Simulation summary

DFT (r2SCAN) gives Sc₂HfInC [P4/mmm, tetragonal] an electrons per atom (filled shells, Sc 3d) of 1.8, a band centre from the Fermi level (filled shells, Sc 3d) of -2.26 eV, an electrons per atom (filled shells, Hf 5d) of 2.9, a band centre from the Fermi level (filled shells, Hf 5d) of -2.53 eV, an electrons per atom (filled shells, In 5s) of 1.2 and a band centre from the Fermi level (filled shells, In 5s) of -6.29 eV.
r2SCAN+U gives Ba2La2CoW2O12 [R-3m] an electrons per atom (filled shells, Co 3d) of 7.1, a band centre from the valence band top (filled shells, Co 3d) of -2.58 eV, an electrons per atom (filled shells, W 5d) of 3.0, a band centre from the valence band top (filled shells, W 5d) of -5.32 eV, an electrons per atom (filled shells, O 2p) of 5.0 and a band centre from the valence band top (filled shells, O 2p) of -3.33 eV.
DFT (r2SCAN) gives AuSi₂As₄ [I4̄2m, tetragonal] an electrons per atom (filled shells, Au 5d) of 9.7, a band centre from the Fermi level (filled shells, Au 5d) of -4.26 eV, an electrons per atom (filled shells, Si 3p) of 2.5, an electrons per atom (filled shells, As 4s) of 1.7, a band centre from the Fermi level (filled shells, As 4s) of -11.07 eV and an electrons per atom (filled shells, As 4p) of 3.4.
DFT (r2SCAN) gives Li₂Lu₃Ge₃ [Cmcm, orthorhombic] an electrons per atom (filled shells, Ge 4p) of 3.3 and a band centre from the Fermi level (filled shells, Ge 4p) of -2.45 eV.
DFT (r2SCAN) predicts that Rb2AgNbO4 [I-4] has an electrons per atom (filled shells, Rb 4p) of 5.9, a band centre from the valence band top (filled shells, Rb 4p) of -10.42 eV, an electrons per atom (filled shells, Ag 4d) of 9.9, a band centre from the valence band top (filled shells, Ag 4d) of -1.92 eV, an electrons per atom (filled shells, Nb 4d) of 2.8 and a band centre from the valence band top (filled shells, Nb 4d) of -3.79 eV.
DFT (r2SCAN) predicts that La₂Zn₃Ge₄ [Cmce, orthorhombic] has an electrons per atom (filled shells, Ge 4s) of 1.5, a band centre from the Fermi level (filled shells, Ge 4s) of -8.21 eV, an electrons per atom (filled shells, Ge 4p) of 3.1 and a band centre from the Fermi level (filled shells, Ge 4p) of -2.48 eV.
r2SCAN+rVV10 gives BaCmAgPo3 [Cmcm] an electrons per atom (filled shells, Ba 5p) of 6.0, a band centre from the valence band top (filled shells, Ba 5p) of -13.85 eV, an electrons per atom (filled shells, Cm 6d) of 2.0, a band centre from the valence band top (filled shells, Cm 6d) of -2.98 eV, an electrons per atom (filled shells, Cm 5f) of 7.2 and a band centre from the valence band top (filled shells, Cm 5f) of -3.75 eV.
r2SCAN+rVV10 gives C₁₅H₁₆O₅ [P1̄, triclinic] an electrons per atom (filled shells, C 2p) of 2.7, a band centre from the valence band top (filled shells, C 2p) of -5.53 eV, an electrons per atom (filled shells, H 1s) of 0.7, a band centre from the valence band top (filled shells, H 1s) of -5.57 eV, an electrons per atom (filled shells, O 2p) of 4.4 and a band centre from the valence band top (filled shells, O 2p) of -4.75 eV.
DFT (r2SCAN) gives BaCu2CrS4 [I222] an electrons per atom (filled shells, Ba 5p) of 6.0, a band centre from the valence band top (filled shells, Ba 5p) of -13.06 eV, an electrons per atom (filled shells, Cu 3d) of 9.7, a band centre from the valence band top (filled shells, Cu 3d) of -2.25 eV, an electrons per atom (filled shells, Cr 3d) of 4.7 and a band centre from the valence band top (filled shells, Cr 3d) of -3.03 eV.
DFT (r2SCAN) predicts that PtP₂O₆ [Pmna, orthorhombic] has an electrons per atom (filled shells, Pt 5d) of 8.3, a band centre from the valence band top (filled shells, Pt 5d) of -1.24 eV, an electrons per atom (filled shells, P 3p) of 1.0, a band centre from the valence band top (filled shells, P 3p) of -7.44 eV, an electrons per atom (filled shells, O 2p) of 4.8 and a band centre from the valence band top (filled shells, O 2p) of -5.08 eV.
DFT (r2SCAN) predicts that Mg2TaPt3Sb3 [Cc] has an electrons per atom (filled shells, Ta 5d) of 3.9, a band centre from the valence band top (filled shells, Ta 5d) of -3.34 eV, an electrons per atom (filled shells, Pt 5d) of 9.1, a band centre from the valence band top (filled shells, Pt 5d) of -4.51 eV, an electrons per atom (filled shells, Sb 5s) of 1.7 and a band centre from the valence band top (filled shells, Sb 5s) of -10.44 eV.
DFT (r2SCAN) gives SrP₂TeO₈ [P2₁/c, monoclinic] an electrons per atom (filled shells, O 2p) of 5.0 and a band centre from the valence band top (filled shells, O 2p) of -2.78 eV.
DFT (r2SCAN) predicts that LaNi₃Ga [Imma, orthorhombic] has an electrons per atom (filled shells, Ga 4s) of 1.3, a band centre from the Fermi level (filled shells, Ga 4s) of -7.20 eV, an electrons per atom (filled shells, Ga 4p) of 2.5 and a band centre from the Fermi level (filled shells, Ga 4p) of -3.04 eV.
DFT (r2SCAN) predicts that Mg₂Cu₂Ga₃ [C2/m, monoclinic] has an electrons per atom (filled shells, Cu 3d) of 9.7, a band centre from the Fermi level (filled shells, Cu 3d) of -3.93 eV, an electrons per atom (filled shells, Ga 4s) of 1.3, a band centre from the Fermi level (filled shells, Ga 4s) of -6.81 eV, an electrons per atom (filled shells, Ga 4p) of 2.8 and a band centre from the Fermi level (filled shells, Ga 4p) of -3.74 eV.
DFT (r2SCAN) predicts that ordered Ba₀.₅Sr₀.₅AuP [P3̄m1, trigonal] has an electrons per atom (filled shells, Ba 5p) of 6.0, a band centre from the Fermi level (filled shells, Ba 5p) of -14.18 eV, an electrons per atom (filled shells, Au 5d) of 9.7, a band centre from the Fermi level (filled shells, Au 5d) of -5.43 eV, an electrons per atom (filled shells, P 3p) of 4.5 and a band centre from the Fermi level (filled shells, P 3p) of -3.37 eV.
DFT (r2SCAN) gives Sm₃InS₆ [Pnnm, orthorhombic] an electrons per atom (filled shells, Sm 5d) of 1.8, an electrons per atom (filled shells, In 5s) of 0.9, a band centre from the valence band top (filled shells, In 5s) of -6.10 eV, an electrons per atom (filled shells, In 5p) of 1.5, an electrons per atom (filled shells, S 3p) of 4.7 and a band centre from the valence band top (filled shells, S 3p) of -2.12 eV.